At the TASK level, an O vacancy with 2 N in place of 2 O beside it near the interface of amorphous Al2O3 on amorphous InGaZnO4 (0.4 angstroms inside the Al2O3 (amorphous) from interface 2) (remark: one site in one model; shallow levels aren't counted; involves a charge at which two N have bonded as N2 or its anion; the defect moves or rebonds away from this site; includes a wider rearrangement of the stack) shows a most stable defect charge state with the Fermi energy at the amorphous InGaZnO4 valence-band edge of 6 e.

At the HISS level, an O vacancy with 2 N in place of 2 O beside it near the interface of amorphous SiO2 on amorphous InGaZnO4 (0.7 angstroms inside the InGaZnO4 (amorphous) from interface 2) (remark: one site in one model; shallow levels aren't counted; its depth differs with its charge) shows a most stable defect charge state with the Fermi energy at the amorphous InGaZnO4 valence-band edge of 3 e and a q at EF = E_CBM of amorphous InGaZnO4 of 0.00 e.